Simulation summary

formula	symmetry	case	functional	formation energy [eV/atom]
tetragonal tantalum borate (TaBO<sub>4</sub>)	I4<sub>1</sub>/amd, No. 141	-	r²SCAN	-2.93
tetragonal Ca15 Pd1 S16	I4/mmm, No. 139	non-spin-polarized	r²SCAN	-2.27
RuB2	Pmmn	-	r²SCAN+rVV10	-0.31
ScAuSi	P-6m2	-	r²SCAN	-0.81